Calculated properties

(110)-oriented rutile-type ZrO<sub>2</sub> surface
functional: DFT-r2SCAN
surface energy: 1.1 J/m²
expt.: ZrO2 (monoclinic, P21/c): mean surface energy 2.9 J/m² (surface enthalpy, hydrated surface, averaged over facets, calorimetry on nanoparticles)

Pt2TiO6 in Pnma
functional: r2SCAN+U, Reuss's bound at 300 K
Reuss bulk modulus at 300 K by r2SCAN+U: 103.3 GPa

La<sub>2</sub>Bi<sub>2</sub>O<sub>7</sub> in Fd-3m
functional: DFT-r2SCAN
density: 7.69 g/cm³
energy above competing phases: 58 meV/atom
cohesive energy: 5.21 eV/atom
states at Fermi level: 0.47 per eV per atom

Ni3Sb in Pmmn
functional: DFT-r2SCAN
formation energy: -0.1 eV per atom
expt.: formation enthalpy -75.3 kJ/mol (δ)

TlBi<sub>3</sub> in Pm-3m
functional: r2SCAN+rVV10
formation energy: 0.1 eV per atom

L12 FePd<sub>3</sub>
functional: DFT-r2SCAN
volume: 14 Å³ per atom

Au<sub>5</sub>Pb in P6/mmm
functional: DFT-PBEsol
density: 16.18 g/cm³
energy above competing phases: 60 meV/atom
states at Fermi level: 0.35 per eV per atom

CaMgPd<sub>2</sub> in Fm-3m
functional: DFT-r2SCAN
net magnetic moment: 0.0 μB per atom

Re2AgB3 in P-3m1
functional: r2SCAN+rVV10
density: 13.11 g/cm³
energy above competing phases: 47 meV/atom
cohesive energy: 6.65 eV/atom
states at Fermi level: 0.26 per eV per atom

Rh<sub>3</sub>Ga<sub>7</sub> in Im-3m
functional: DFT-r2SCAN
bulk modulus: 114 GPa

(310)-oriented Cu<sub>2</sub>O<sub>3</sub> surface in Fdd2
functional: r2SCAN+U
surface energy: 0.9 J/m²

Y2ZnAs4 in P-4m2
functional: DFT-PBEsol
density: 6.21 g/cm³
energy above competing phases: 31 meV/atom
states at Fermi level: 0.26 per eV per atom

HfGeSe<sub>3</sub> in R3m
functional: r2SCAN+D4
formation energy: -1.0 eV per atom

KErO<sub>2</sub> in R-3m
functional: r2SCAN, quasi-harmonic to first order
mean linear thermal expansion at 300 K by r2SCAN: 12.3 10⁻⁶/K
mean linear thermal expansion from 300 to 1000 K by r2SCAN: 13.4 10⁻⁶/K
mean Grüneisen parameter at 300 K by r2SCAN: 1.47
thermal pressure coefficient at 300 K by r2SCAN: 3.34 MPa/K

BaMo3Te3 in P63/m
functional: r2SCAN+rVV10, from the Fermi surface
mean plasma frequency: 2.42 eV

(10-11)-oriented Sc<sub>3</sub>Os<sub>3</sub>BeGe<sub>2</sub> surface in P-62m
functional: DFT-r2SCAN
work function: 3.9 eV